{"compound": "amorphous InGaZnO4 of low density (4.75 g/cm³)", "system": "O atom (bonded to 1 In, 2 Ga and 1 Zn; to 2 Ga and 1 Zn without the defect; 3.72 Å from the defect) at an O vacancy (charge +2; the missing O was bonded to 2 In, 1 Ga and 1 Zn; nearest metals Ga at 2.1 Å, In at 2.2 Å, In at 2.7 Å, Zn at 2.9 Å and Ga at 3.1 Å)", "method": "LAK on r²SCAN geometries", "remark": "such values missed their lab check; a learned potential made the glass; includes a lasting rearrangement of the glass", "¹⁷O NMR quadrupolar coupling parameter C_Q [MHz]": -3.36}